| Compound | Symmetry | Case | Theory | Remark | Result |
|---|---|---|---|---|---|
| half-Heusler NbRuSb | F-43m | -3.6% biaxial strain in the (001) plane | r2SCAN | - | calculated band gap 0.4 eV |
| Cd4SeSnTe4 | R3m | - | r²SCAN50 | - | volume 35 Å³/atom |
| Ir-Pd-Li compound Ir2PdLi3 | Cmmm | cell parameters taken from Ir2PdZn3 | MS0 | - | density of states within about 0.2 eV of the Fermi level 0.836 states/eV per atom |
| V-Ga compound V2Ga3 | C2/m | - | HSE06 | - | lowest optical phonon at the zone centre (negative if imaginary) 120.6 cm⁻¹ |
| aluminum niobium oxide AlNbO4 | F-43m | - | PBEsol | - | bulk modulus 95 GPa |
| lutetium ruthenium silver carbide Lu2RuAgC | P4/mmm | - | PBEsol | - | volume 18 Å³/atom |
| Sc2PdRh | P4/mmm | - | HSE06 | - | elastic constant C13 105.0 GPa; elastic constant C33 186.3 GPa; elastic constant C44 52.93 GPa; Poisson's ratio (Hill average) 0.333; longitudinal speed of sound in a polycrystal 5.247 km/s; transverse speed of sound in a polycrystal 2.625 km/s |
| Ta4WRe | P4/mmm | - | LDA | - | density of states within about 0.2 eV of the Fermi level 0.643 states/eV per atom |
| BiCa4ClTe2 | I4/mmm | - | LDA (VWN) | doubtful | hole mass (harmonic mean over directions) 0.454 m_e |
| scandium potassium fluoride ScKF4 | P4/mmm | cell parameters taken from ScAgF4 | PBEsol | - | lowest optical phonon at the zone centre (negative if imaginary) 154.1 cm⁻¹; mean electronic relative permittivity 2.559; long-wavelength refractive index (mean over directions) 1.600; birefringence (extraordinary less ordinary index) -0.062 |
| FeCo2Pt | P4/mmm | - | HISS | doubtful: it relaxed to a cell whose proportions differ from the given one's by over 8% | net magnetic moment 1.9 μB/atom |
| calcium indium arsenide CaIn2As2 | R-3m | - | PET-OMAD-S (machine-learned potential) | - | volume 26 Å³/atom |
| scandium hafnium niobium phosphide Sc3HfNb2P6 | C2/m | - | PET-OMAD-S (machine-learned potential) | - | bulk modulus 128 GPa |
| ZrS | P4/nmm | -1.6% biaxial strain in the (110) plane | rSCAN | doubtful | mean Fermi velocity 5.009 10⁵ m/s |
| zirconium platinum antimonide Zr6PtSb2 | P-62m | under biaxial strain of +3.6% in the (11-20) plane | SevenNet-l3i5 (machine-learned potential) | - | volume 23 Å³/atom |
| MoPAs | Cmc21 | -2.25% biaxial strain in the (001) plane | r2SCAN | - | lowest optical phonon at the zone centre (negative if imaginary) 148.7 cm⁻¹ |